DFT results

Mg on Hf's site in a stack of monoclinic HfO2(001) between Ti3AlC(001) electrodes, 2.9 Å from the electrode's outer plane at interface 1, at a site bonded to 6 O, 7.5×10¹³ per cm² by DFT (r2SCAN) (remark: one site in one model; only its sign was checked against measurements) → shift of the electron barrier (positive if the effective work function rises) 0.29 eV
H interstitial in a stack of monoclinic HfO<sub>2</sub>(010) between two W(110) electrodes, 2.0 Å from the outermost atomic plane of the electrode at interface 1, 9.4×10¹³ cm⁻² by DFT-PBEsol (remark: one site in one model; only its sign was checked against measurements) → shift of the electron barrier (positive if the effective work function rises) 0.01 eV
a Ti vacancy in a stack of monoclinic ZrO2(010) between TiN(001) electrodes with 5.5 more O per nm², 4.3 Å inside the electrode from interface 1, at a site bonded to 6 N, 9.2×10¹³ per cm² by hybrid DFT (HSE06) (remark: one site in one model; only its sign was checked against measurements) → shift of the electron barrier (positive if the effective work function rises) 0.02 eV
interstitial C in a stack of amorphous SiO2 between Mo(110) electrodes with 1.8 more O per nm², in the electrode's outer plane at interface 1, 8.9×10¹³ per cm² by LAK (remark: one site in one model; includes a wider rearrangement of the stack; only its sign was checked against measurements) → shift of the electron barrier (positive if the effective work function rises) -0.10 eV
Ti vacancy in a stack of monoclinic HfO2(010) between TiN(001) electrodes, located in the electrode at a distance of 4.2 Å from interface #1, CN = 6 (N), areal concentration 9.4×10¹³ cm⁻² by LAK (remark: one site in one model; only its sign was checked against measurements) → shift of the electron barrier (positive if the effective work function rises) -0.01 eV
N vacancy in a TiN(001)–a-Ta<sub>2</sub>O<sub>5</sub>–TiN(001) sandwich containing 5.2 surplus O atoms per nm², located in the electrode at a distance of 4.3 Å from interface #1, CN = 6 (Ti), areal concentration 8.6×10¹³ cm⁻² by DFT-PBEsol (remark: one site in one model; only its sign was checked against measurements) → shift of the electron barrier (positive if the effective work function rises) 0.04 eV
vacant O site in a metal–insulator–metal structure of orthorhombic Hf<sub>0.5</sub>Zr<sub>0.5</sub>O<sub>2</sub> and (111)-oriented TiN electrodes with 5.6 extra O atoms per square nanometer, host: orthorhombic Hf<sub>0.5</sub>Zr<sub>0.5</sub>O<sub>2</sub>, site coordination: 1 Hf + 2 Zr, distance from electrode surface plane: 3.8 Å at interface 2, density: 6.3×10¹³ cm⁻² by LAK (remark: one site in one model; the oxide holds a little charge at the Fermi level; only its sign was checked against measurements) → shift of the electron barrier (positive if the effective work function rises) 0.02 eV
O vacancy in a stack of amorphous HfO2 and amorphous SiO2 between TiN(001) electrodes with 1.7 more O per nm², 2.0 Å from the electrode's outermost atomic layer at interface 2 with the amorphous SiO<sub>2</sub>, bonded to 1 Si plus 1 Ti, 8.6×10¹³ cm⁻² by LAK (remark: one site in one model; only its sign was checked against measurements) → shift of the electron barrier (positive if the effective work function rises) 0.19 eV